First-principles data

formula & system & theory & remark & energy change on moving the solute from its most stable site in bulk Ir to this site (negative if bound) [eV] \\
\hline
asymmetric CSL boundary of fcc Ir with an C interstitial, Σ75, 52.2°, (3 -4 0)/(2 -11 10) & MLFF-screened site, rank 82 out of 160 counting from the most stable, areal solute concentration 0.9 atoms/nm² & r²SCAN & not checked against measurements & -0.91 \\